BEEF-vdW gives a Cu_i[0] center in WNbSi3C5 in P3m1 (40-atom supercell) (remark: doubtful: the cells may differ in a second way, such as a distortion that only some of them made, so their differences needn't come from the stated change) a density of states within about 0.4 eV of the Fermi level of 0.220 states/eV per atom.

hybrid DFT (HSE06) predicts that an Y_Zr center in VZrB4 in P6/mmm (1 in every 4 substituted) has a density of states within about 0.4 eV of the Fermi level of 0.216 states/eV per atom.

r2SCAN+SOC gives Sc5As4Se in C2/m a density of states within about 0.4 eV of the Fermi level of 0.224 states/eV per atom.

DFT (LDA) predicts that W2SiC in Pmm2 has a density of states within about 0.4 eV of the Fermi level of 0.540 states/eV per atom.

DFT (PBEsol) predicts that ScY3La3Se8 in R-3m has a density of states within about 0.4 eV of the Fermi level of 0.500 states/eV per atom.

DFT (r2SCAN) predicts that a Ru_Zr center in rock salt ZrN (Ru doping level: 6.25%) has a density of states within about 0.4 eV of the Fermi level of 0.352 states/eV per atom.

r2SCAN+D3(BJ)-ATM gives a Pd_Pt center in Pt2VTa5 in P-4m2 (1 in every 8 substituted) a density of states within about 0.4 eV of the Fermi level of 0.841 states/eV per atom, a spin polarisation near the Fermi level of 11.80 %, a net spin moment of the cell of 3.931 μB and a largest spin moment on one atom of 1.255 μB.

r2SCAN+SOC predicts that Mo2W4NbTa in P-4m2 has a density of states within about 0.4 eV of the Fermi level of 0.413 states/eV per atom.

DFT (LDA) predicts that a Ga_B center (4-fold site) in VB3 in C2/m (1 in every 18 substituted) has a density of states within about 0.4 eV of the Fermi level of 0.209 states/eV per atom.

hybrid DFT (HSE06) predicts that Zn3AuIr2 in C2/m has a density of states within about 0.4 eV of the Fermi level of 0.166 states/eV per atom.

DFT (PBEsol) gives a V_La[0] center in CuIr4La2As3 in P-4m2 (30-atom supercell) a density of states within about 0.4 eV of the Fermi level of 0.466 states/eV per atom.

DFT (PBEsol) gives a V_Sn[0] center in SnGa2Au5La in P4/mmm (36-atom supercell) a density of states within about 0.4 eV of the Fermi level of 0.392 states/eV per atom.

rev-vdW-DF2 gives an Al_i[0] center in Al3NiSr3Ge2 in P31m (27-atom supercell) a density of states within about 0.4 eV of the Fermi level of 0.344 states/eV per atom.

MGGAC predicts that a Sb_Sn center (site 2 of 2) in Sn2TaZrS8 in P2/m (1 in every 4 substituted) has a density of states within about 0.4 eV of the Fermi level of 0.316 states/eV per atom.

hybrid DFT (HSE06) gives Li substituting for Zn in ScHfRhZn in P4mm (1 in 8) (remark: doubtful: the cells may differ in a second way, such as a distortion that only some of them made, so their differences needn't come from the stated change) a density of states within about 0.4 eV of the Fermi level of 0.494 states/eV per atom.

DFT (LDA) predicts that In2AgNiPd in P3m1 has a density of states within about 0.4 eV of the Fermi level of 0.501 states/eV per atom.

DFT (LDA) predicts that a Ta_Sc center in Sc2Se in P6_3/mmc (1 in every 16 substituted) has a density of states within about 0.4 eV of the Fermi level of 1.228 states/eV per atom.

hybrid DFT (HSE06) gives N substituting for C in Ca2NiAgC in P4/mmm (1 in 6) a density of states within about 0.4 eV of the Fermi level of 0.314 states/eV per atom.

r2SCAN+rVV10 gives a V_Ir[0] center in Ni5Ir in Amm2 (36-atom supercell) a density of states within about 0.4 eV of the Fermi level of 1.258 states/eV per atom, a spin polarisation near the Fermi level of -64.98 %, a net spin moment of the cell of 26.71 μB and a largest spin moment on one atom of 0.897 μB.

r2SCAN+rVV10 gives CoCaSi in P4/nmm a density of states within about 0.4 eV of the Fermi level of 0.533 states/eV per atom.

WC predicts that Ni3RuTi4Si4 in Pm has a density of states within about 0.4 eV of the Fermi level of 0.700 states/eV per atom.

MVS gives Nb2Ta8Zr in C2/m a density of states within about 0.4 eV of the Fermi level of 1.276 states/eV per atom.

DFT (LDA) gives a Pb_Al center (14-fold site) in Al8Cu4Ca in C2/m (1 in every 16 substituted) a density of states within about 0.4 eV of the Fermi level of 0.260 states/eV per atom.

DFT (PBEsol) predicts that an Ag_Cu center in AlCuTi in I4mm (1 in every 9 substituted) has a density of states within about 0.4 eV of the Fermi level of 0.701 states/eV per atom.